{"formula": "Co2SiO4", "sg": "Fd-3m, No. 227", "lab value": "Co2SiO4 (olivine, Pnma): formation enthalpy -1406.7 kJ/mol (298.15 K)", "xc": "r2SCAN meta-GGA", "formation energy from the elements [eV atom⁻¹]": -1.90}
{"formula": "Ca2Rh3", "sg": "Cmce, No. 64", "xc": "r2SCAN meta-GGA", "formation energy from the elements [eV atom⁻¹]": -0.36}
{"formula": "Sc2CuGa8", "sg": "P4/mmm, No. 123", "xc": "r2SCAN meta-GGA", "formation energy from the elements [eV atom⁻¹]": -0.38}
{"formula": "Ag16Sn7WTe8S16", "sg": "Fmm2", "xc": "r2SCAN+rVV10", "formation energy from the elements [eV atom⁻¹]": -0.21}